Calculated properties

Zr$_3$NbSe$_8$ in P$\bar{6}$m2 | MACE-MPA-0 (machine-learned potential) (remark: doubtful: it includes the strain energy of another functional's geometry) | formation energy from the elements: -1.1 eV atom⁻¹
Ag3VSe4 in Ima2 | PBEsol | formation energy from the elements: -0.1 eV atom⁻¹
Mg2AlVO6 in R3 | HSE06 (remark: doubtful: it includes the strain energy of another functional's geometry) | formation energy from the elements: -2.8 eV atom⁻¹
Cu2InBTe4 in I-4, #82 | r²SCAN+D3(BJ) (remark: doubtful: it includes the strain energy of another functional's geometry) | formation energy from the elements: -0.1 eV atom⁻¹
zinc aluminum selenide (ZnAl$_2$Se$_4$) in R3m | r²SCAN+D3(BJ) | formation energy from the elements: -0.9 eV atom⁻¹
CaPtP$_6$ in C2/m | MS2 (remark: doubtful: it includes the strain energy of another functional's geometry) | formation energy from the elements: -0.4 eV atom⁻¹
Co8Li3ZnGe4 in I4/mmm | r2SCAN | formation energy from the elements: 0.1 eV atom⁻¹
RbGaBr$_6$ in P1 | PBEsol | formation energy from the elements: -1.1 eV atom⁻¹
Pb$_5$Se$_2$I$_6$ in C2/m | LDA (remark: doubtful: it includes the strain energy of another functional's geometry) | formation energy from the elements: -0.9 eV atom⁻¹
PtCu in C2 | SevenNet-0 (machine-learned potential) | formation energy from the elements: -0.1 eV atom⁻¹
Pb2Sn2HgS5 in Cm | PET-OMat-S (machine-learned potential) | formation energy from the elements: -0.4 eV atom⁻¹
TaHfW$_2$ in Fm$\bar{3}$m | WC | formation energy from the elements: 0.1 eV atom⁻¹